| compound | symmetry | case | method | remark | lowest zone-centre optic mode frequency (negative when imaginary) [cm^-1] |
|---|---|---|---|---|---|
| Lu$_2$AsTe | R3m | - | SevenNet-0 (machine-learned potential) | - | 73.62 |
| RbK4CuO2Te | P4/mmm, #123 | - | PBEsol | - | 62.75 |
| Mg$_2$HgI$_4$ | R$\bar{3}$m | - | r2SCAN+rVV10 | - | 16.59 |
| tetragonal CsAgCl$_2$ | - | - | PBEsol | - | 30.59 |
| LiCuH | P4/mmm | - | PET-OMat-S (machine-learned potential) | doubtful: it relaxed to a cell whose proportions differ from the given one's by over 8% | 170.4 |
| AgBi$_3$S$_6$ | P$\bar{1}$ | -0.8% uniaxial strain along [010] | optPBE-vdW | - | 29.09 |
| LaYInCd | F-43m | - | r2SCAN | - | 88.72 |
| LuMoO$_4$Br | P$\bar{1}$ | -0.8% uniaxial strain along [001] | PBEsol | - | 43.87 |